Simulation summary

* Sc3TlN [#221]: GGA-PBE B0 105 GPa
* ScVPSb [#186]: PET-MAD-S 1.6 (machine-learned potential) B0 101 GPa
* MnCoPd3Ni3 [#115]: PET-OMat-S (machine-learned potential) B0 155 GPa
* Li2ZrN2 [#164]: GGA-PBE B0 132 GPa
* ordered Ba0.5Ca0.5SnO3 [#225]: SevenNet-0 (machine-learned potential) B0 140 GPa
* AgNO3 [#161]: GGA-PBEsol B0 29 GPa [measured: AgNO3 (Pbca): bulk modulus 28.8 GPa]
* ordered Cd0.8Hg0.2S [#44]: PET-MAD-S 1.6+D3(BJ) (machine-learned potential) B0 61 GPa
* PdPtCo2O4 [#12]: SevenNet-l3i5 (machine-learned potential) B0 238 GPa
* GaAl5N6 [#187]: PET-OMat-S (machine-learned potential) B0 187 GPa
* Nb6C5N [#12]: PET-OMat-S (machine-learned potential) B0 278 GPa
* Sc2InYN4 [Cmmm]: GGA-PBE B0 176 GPa
* NiCuAl [P3m1]: EAM (force field) (remark: doubtful: it relaxed to a cell whose proportions differ from the given one's by over 8%) B0 67 GPa